Computed values

orthorhombic B2 Co1 Ni2 Sc1 (space group Cccm); hybrid DFT (HSE06) (remark: doubtful: the cell and its end members may not have kept one structure); energy of mixing ΔE_mix (reference states: ScCo3B2 and ScNi3B2, both in space group P6/mmm): -15.18 meV atom⁻¹
orthorhombic B4 Co1 Ni5 Sc2 (space group Cmmm); DFT (r2SCAN) (remark: doubtful: the cell and its end members may not have kept one structure); energy of mixing ΔE_mix (reference states: ScCo3B2 and ScNi3B2, both in space group P6/mmm): -10.53 meV atom⁻¹
orthorhombic B4 Co5 Ni1 Sc2 (space group Cmmm); MACE-MPA-0 (machine-learned potential) (remark: doubtful: the cell and its end members may not have kept one structure); energy of mixing ΔE_mix (reference states: ScCo3B2 and ScNi3B2, both in space group P6/mmm): -6.809 meV atom⁻¹